- Sc8Ta(001) surface (I4/mmm, #139), 9.0 Å film: r2SCAN WF 3.15 eV
- WMoSTe3 (Pm, #6), V(S)⁰ (next to 2 Mo and 1 W), 24-atom cell, from the pure elements: r2SCAN+SOC (remark: doubtful: it includes the strain energy of another functional's geometry) formation enthalpy 3.69 eV